First-principles data

r2SCAN-D4//ωB97X-D3(BJ) gives the gas-phase dissociation Rh(hfac)(C2H4) → Rh(hfac) + C2H4 (hfac: hexafluoroacetylacetonato) (remark: not checked against measurements; a ground state's spin is unsure) a bond cleavage energy at 0 K of 2.11 eV. ωB97M-V//ωB97X-D3(BJ) gives the gas-phase dissociation AlCl(OtBu) → Al(OtBu) + Cl (remark: not checked against measurements) a bond cleavage energy at 0 K of 2.84 eV. B2GP-PLYP-D3(BJ)//ωB97X-D3(BJ) predicts that the gas-phase dissociation CrOCl4 → CrCl4 + O (remark: not checked against measurements) has a bond cleavage energy at 0 K of 2.31 eV. B2GP-PLYP-D3(BJ)//ωB97X-D3(BJ) predicts that the gas-phase dissociation FeCpH(CO)2 → FeCpH(CO) + CO (remark: not checked against measurements) has a bond cleavage energy at 0 K of 2.70 eV. r2SCAN-D4//ωB97X-D3(BJ) gives the gas-phase dissociation Hf(SH)3 → Hf(SH)2 + SH (remark: not checked against measurements) a bond cleavage energy at 0 K of 4.13 eV. B2GP-PLYP-D3(BJ)//ωB97X-D3(BJ) gives the dissociation of N2H into N2 and H in the gas phase (parent molecule: diazenyl radical) (remark: not checked against measurements; the neutral has a lower form) a bond cleavage energy at 0 K of -0.41 eV. r2SCAN-D4//ωB97X-D3(BJ) predicts that the gas-phase dissociation Sn(OMe)4 → Sn(OMe)3 + OCH3 (remark: not checked against measurements) has a bond cleavage energy at 0 K of 2.72 eV. CCSD(T)//ωB97X-D3(BJ) predicts that the loss of SH from Bi(SH)3 to give Bi(SH)2 in the gas phase (remark: not checked against measurements) has a bond cleavage energy at 0 K of 2.27 eV. PBE0-D3(BJ)//ωB97X-D3(BJ) predicts that the dissociation of NbOF into NbF and O in the gas phase (remark: not checked against measurements) has a bond cleavage energy at 0 K of 7.26 eV. r2SCAN-D4//ωB97X-D3(BJ) predicts that the dissociation of MoCl4(NH2) into MoCl3(NH2) and Cl in the gas phase (remark: not checked against measurements) has a bond cleavage energy at 0 K of 2.74 eV. B2GP-PLYP-D3(BJ)//ωB97X-D3(BJ) gives the gas-phase dissociation PdMe2 → PdMe + CH3 (remark: not checked against measurements) a bond cleavage energy at 0 K of 2.26 eV. CCSD(T)//ωB97X-D3(BJ) gives the gas-phase dissociation ZrCl2(NMe2) → ZrCl(NMe2) + Cl (remark: not checked against measurements; a ground state's spin is unsure) a bond cleavage energy at 0 K of 5.49 eV. CCSD(T)//ωB97X-D3(BJ) gives the loss of SH from La(SH)2 to give La(SH) in the gas phase (remark: not checked against measurements) a bond cleavage energy at 0 K of 3.69 eV. B2GP-PLYP-D3(BJ)//ωB97X-D3(BJ) gives the gas-phase dissociation WOCl4(NCMe) → WOCl4 + MeCN (NCMe: acetonitrile) (remark: not checked against measurements) a bond cleavage energy at 0 K of 0.79 eV. PBE0-D3(BJ)//ωB97X-D3(BJ) gives the gas-phase dissociation MoO2H → Mo(O)H + O (remark: not checked against measurements) a bond cleavage energy at 0 K of 6.24 eV. ωB97M-V//ωB97X-D3(BJ) gives the dissociation of ZnCl(NiPr2) into Zn(NiPr2) and Cl in the gas phase (remark: not checked against measurements) a bond cleavage energy at 0 K of 4.70 eV. PBE0-D3(BJ)//ωB97X-D3(BJ) predicts that the dissociation of SnOI into SnO and I in the gas phase (remark: not checked against measurements) has a bond cleavage energy at 0 K of 1.01 eV. PBE0-D3(BJ)//ωB97X-D3(BJ) gives the gas-phase dissociation SiMe3(dmae) → SiMe3 + dmae (dmae: 2-dimethylaminoethoxo) (remark: not checked against measurements) a bond cleavage energy at 0 K of 4.66 eV. CCSD(T)//ωB97X-D3(BJ) gives the gas-phase dissociation Y(MeCp) → Y + MeCp (remark: not checked against measurements; a ground state's spin is unsure; an atom's spin-orbit lowering may be too small) a bond cleavage energy at 0 K of 4.21 eV. PBE0-D3(BJ)//ωB97X-D3(BJ) predicts that the gas-phase dissociation Ta(NMe2)3 → Ta(NMe2)2 + NMe2 (remark: not checked against measurements) has a bond cleavage energy at 0 K of 3.65 eV. PBE0-D3(BJ)//ωB97X-D3(BJ) gives the gas-phase dissociation Mo(NtBu)2Cl → Mo(NtBu)2 + Cl (remark: not checked against measurements; a ground state's spin is unsure) a bond cleavage energy at 0 K of 4.75 eV. B2GP-PLYP-D3(BJ)//ωB97X-D3(BJ) gives the gas-phase dissociation Co(CO)2(NO)(NCMe) → Co(CO)2(NCMe) + NO (NCMe: acetonitrile) (remark: not checked against measurements; spin-contaminated) a bond cleavage energy at 0 K of 1.98 eV. ωB97M-V//ωB97X-D3(BJ) gives the gas-phase dissociation SeH(NEtMe) → Se(NEtMe) + H (remark: not checked against measurements) a bond cleavage energy at 0 K of 2.71 eV. PBE0-D3(BJ)//ωB97X-D3(BJ) predicts that the gas-phase dissociation GeMe3(vinyl) → GeMe2(vinyl) + CH3 (remark: not checked against measurements) has a bond cleavage energy at 0 K of 3.27 eV. r2SCAN-D4//ωB97X-D3(BJ) predicts that the gas-phase dissociation Sn(SiMe3)Cl3 → Sn(SiMe3)Cl2 + Cl (remark: not checked against measurements) has a bond cleavage energy at 0 K of 3.66 eV. CCSD(T)//ωB97X-D3(BJ) gives the gas-phase dissociation TiOBr2 → TiBr2 + O (remark: not checked against measurements; some of this molecule's thresholds have a large triples correction) a bond cleavage energy at 0 K of 6.82 eV. r2SCAN-D4//ωB97X-D3(BJ) predicts that the gas-phase dissociation GaH(OMe) → GaH + OCH3 (remark: not checked against measurements) has a bond cleavage energy at 0 K of 2.40 eV. r2SCAN-D4//ωB97X-D3(BJ) gives the dissociation of TiCl4(PH3) into TiCl3(PH3) and Cl in the gas phase (remark: not checked against measurements) a bond cleavage energy at 0 K of 3.65 eV. r2SCAN-D4//ωB97X-D3(BJ) gives the dissociation of FeI2(CO)4 into FeI(CO)4 and I in the gas phase (remark: not checked against measurements) a bond cleavage energy at 0 K of 1.48 eV. B2GP-PLYP-D3(BJ)//ωB97X-D3(BJ) predicts that the dissociation of WOF into WF and O in the gas phase (remark: not checked against measurements) has a bond cleavage energy at 0 K of 7.96 eV. ωB97M-V//ωB97X-D3(BJ) gives the dissociation of NbFCl3 into NbCl3 and F in the gas phase (remark: not checked against measurements) a bond cleavage energy at 0 K of 5.55 eV. r2SCAN-D4//ωB97X-D3(BJ) gives the dissociation of SeHF into SeH and F in the gas phase (remark: not checked against measurements) a bond cleavage energy at 0 K of 3.26 eV.